transition-state theory on PBEsol run on single Mn adatom at a close-packed step on the Ta(110) surface (remark: the same calculation in r2SCAN+rVV10 missed its lab check on barriers; functionals disagree on its spin) finished: rate per path of descending the step by a hop (25 °C) = 6.8e-06 s⁻¹, rate per path of descending the step by a hop (100 °C) = 0.023 s⁻¹, rate per path of descending the step by a hop (250 °C) = 250 s⁻¹, rate per path of descending the step by a hop (400 °C) = 42000 s⁻¹
transition-state theory on PBEsol with r²SCAN+rVV10's prefactor run on a single Al adatom at a B step (with a triangular microfacet), with Ag in every second site of its edge, of Al(111) (remark: the same calculation in r2SCAN+rVV10 missed its lab check on barriers; the adatom is metastable, as it's lower once it enters or rearranges the surface; the added element's arrangement is assumed) finished: rate per path of descending the step by a hop (25 °C) = 3.8e+06 s⁻¹, rate per path of descending the step by a hop (100 °C) = 5.5e+07 s⁻¹, rate per path of descending the step by a hop (250 °C) = 1.2e+09 s⁻¹, rate per path of descending the step by a hop (400 °C) = 6.3e+09 s⁻¹